Calculated properties

formula  space group  case  measured  functional  remark  result
ZrSSe  R3m  sheet, 1 layer  -  r²SCAN+rVV10  doubtful  ionization potential 6.79 eV
CuAl2-type chromium diantimonide  -  neutral Sb-on-Cr antisite defect (SbCr), 24-atom cell, Cr-rich  -  DFT (r2SCAN)  doubtful: it includes the strain energy of another functional's geometry  formation energy 2.36 eV
(100)-oriented Cr1 Si4 W1 surface  Cmmm, orthorhombic  4.4 Å film  -  DFT (LDA)  doubtful  work function 4.63 eV
rock-salt ZrC  Fm-3m  neutral Zr vacancy, 54-atom cell, Zr-rich  -  DFT (PBEsol)  -  formation energy 9.66 eV
(100)-oriented beta-gallium sesquioxide surface  -  17.9 Å film  bulk Ga2O3 (β, C2/m): smallest direct gap 4.9 eV (ARPES)  HSE06@PBE  -  theoretical smallest direct gap 4.012 eV
(0001)-oriented Mo3 Te3 Tl1 surface  P6_3/m, hexagonal  11.5 Å film  -  revPBE  -  work function 4.29 eV
Cu2ZnSnS4  I-4  Cr substituting for Sn, 1 in 4  -  SevenNet-0 (machine-learned potential)  -  substitution energy -0.20 eV
ordered GaTe0.25Se0.25S0.5  P3m1, trigonal  neutral vacant Ga site (VGa) (site 3 of 4), 32-atom cell, from the pure elements  -  optB86b-vdW  doubtful: it includes the strain energy of another functional's geometry  formation energy 2.71 eV
(11-20)-oriented C1 Ge1 Si1 Sn1 surface  R3m, rhombohedral  7.4 Å film  -  PET-OMAD-S (machine-learned potential)  -  surface energy 1.19 J/m2
Br5 Cl1 Fe1 Mg2  P3m1, trigonal  -  -  rVV10  -  lattice constant a 3.797 Å; lattice constant c 18.38 Å
NiSnO2Cl2  Pmm2  neutral Ni vacancy, 24-atom cell  -  rev-vdW-DF2  doubtful: the moment doesn't fit the electron count, so bands are partly filled on this k-mesh  net spin moment of the cell 3.333 μB; largest spin moment on one atom 1.449 μB
L10 PdNi  P4/mmm  (110) surface, 11.3 Å film  -  r²SCAN+rVV10  -  density of states within about 0.2 eV of the Fermi level 1.156 states/eV per atom; spin polarisation near the Fermi level -78.48 %; largest spin moment on one atom 1.026 μB
α-trilithium nitride  -  neutral vacant N site (VN), 32-atom cell  -  DFT (r2SCAN)  doubtful  net spin moment of the cell 0.958 μB
WRuSi  P31m  neutral W-on-Si antisite (3-fold site), 27-atom cell, from the pure elements  -  MACE-MPA-0 (machine-learned potential)  -  formation energy 2.65 eV
Al1 Mn3 Zn2  P4/mmm, tetragonal  -  -  DFT (PBE)  -  formation energy -0.06 eV/atom
(11-20)-oriented ordered AlP0.5As0.5 surface  R3m, rhombohedral  7.9 Å film  -  PBE+D3(BJ)  -  electron affinity 4.07 eV
Ag4 Sb2 Sr1  R-3m, rhombohedral  Cd replacing Ag (CdAg) (14-fold site), 6.25% Cd  -  DFT (r2SCAN)  -  lattice constant a 4.744 Å; lattice constant c 25.50 Å; mean distance from the doped site to its 14 nearest neighbours 3.199 Å; change in volume per atom 0.376 %
(11-20)-oriented Al1 C1 Si1 Ta1 surface  R3m, rhombohedral  4.6 Å film  -  DFT (r2SCAN)  doubtful: it includes the strain energy of another functional's geometry  surface energy 2.02 J/m2
Al6 Ga1 P7  Cm, monoclinic  neutral vacant P site (VP) (site 6 of 7), 42-atom cell  -  DFT (r2SCAN)  -  net spin moment of the cell 1 μB; largest spin moment on one atom 0.152 μB
(100)-oriented Pt1 Re2 Ru1 Si2 surface  Pmn2_1, orthorhombic  5.9 Å film  -  DFT (PBE)  doubtful: it includes the strain energy of another functional's geometry  surface energy 2.36 J/m2
zinc silicon nitride  R3m, rhombohedral  -  -  GLLB-SC  -  electron effective mass 0.26 m_e
(010)-oriented γ-tellurium(IV) oxide surface  -  10.2 Å film  -  DFT (PBE)  -  electron affinity 2.94 eV
AuSn2Sb2  C2/c  (001) surface, 9.8 Å film  -  DFT (PBEsol)  -  surface energy 0.43 J/m2
FeNiB2  Amm2  neutral B vacancy (site 2 of 2), 24-atom cell, from the pure elements  -  DFT (PBEsol)  -  formation energy 0.96 eV